{"formula": "Be-doped m-ZrO2 (P21/c), 3.12 cat% Be, with 1.56% compensating O vacancies", "case": "coherent with the (001) plane of the polar phase at 0% biaxial strain, in its own most stable orientation, one SQS supercell (Zr31BeO63)", "xc": "r2SCAN+rVV10", "average Bader charge per Be atom [e]": 1.76, "average Bader charge per Zr atom [e]": 2.68, "average Bader charge per O atom [e]": -1.35}